Computed values

With r²SCAN + spin-orbit coupling, we obtain for Na$_2$VAs$_2$ in Ibam a MAE density of 0.58 MJ/m³ and a magnetic anisotropy energy (MAE) of 0.43 meV per magnetic atom.
With r²SCAN, we obtain for AuSnSe$_2$ in R$\bar{3}$m a ⟨V$_{Bader}$⟩(Au) of 21.6 Å^3, a ⟨V$_{Bader}$⟩(Sn) of 20.7 Å^3 and a ⟨V$_{Bader}$⟩(Se) of 24.4 Å^3.
Calculations on La$_3$NiSn$_3$ in C2/m with r²SCAN yield a density of states at the Fermi energy of 0.63 per eV per atom.
With r²SCAN+U, we obtain for FeAsO$_2$Cl in P2$_1$/m an O 2p orbital occupancy per atom of 5.0, a centre of gravity of the occupied O 2p states with respect to the top of the valence band of -4.38 eV, a Cl 3p orbital occupancy per atom of 5.6 and a centre of gravity of the occupied Cl 3p states with respect to the top of the valence band of -3.20 eV.
Calculations on NaICl$_2$ in R$\bar{3}$m with r²SCAN+rVV10 yield a cell volume per atom of 30.8 Å³/atom.
Calculations on KCuPaTe$_3$ in Cmcm with r²SCAN+rVV10 yield an electron DOS mass m$_{de}$ of 7.9 mₑ, an effective density of states for electrons at T = 300 K of 5.6e+20 cm⁻³, an energy separation to the next conduction band of the same spin of 0.00 eV, an effective hole mass for density of states calculations of 23 mₑ, a valence band effective density of states N$_v$ at 300 K of 2.8e+21 cm⁻³ and a spacing between the uppermost valence band and the next one of like spin of 0.00 eV.
Calculations on ZrRhSi in P$\bar{6}$2m with r²SCAN yield a density of states at the Fermi energy of 0.64 per eV per atom.
Calculations on NbCo8 in I4/mmm with r²SCAN yield an interband contribution to ε$_2$ at 3 eV of 22 and an interband contribution to ε$_2$ at 5 eV of 6.8.